{"formula": "α-quartz SiO2(0001) surface at a geminal hydroxyl coverage of 9.7 nm⁻²", "case": "C atom (in C12H33HfN4; bonded to 3 H and N; 1.6 Å above the adsorbate-free surface's top heavy atom; one of 2 alike) of reacted Hf(NEtMe)4 (turned into C12H33HfN4 (with H from the slab, on O)), 0.70 nm⁻² coverage", "xc": "r²SCAN ΔSCF on r²SCAN+rVV10 geometries", "remark": "not checked against measurements; other products may be lower", "core-level C 1s binding-energy shift (relative to C bonded to 3 H and N in gaseous Hf(NEtMe)4) [eV]": -0.58, "initial-state part of the C 1s shift (relative to C bonded to 3 H and N in gaseous Hf(NEtMe)4) [eV]": 0.20, "final-state (screening) part of the C 1s shift (relative to C bonded to 3 H and N in gaseous Hf(NEtMe)4) [eV]": -0.78}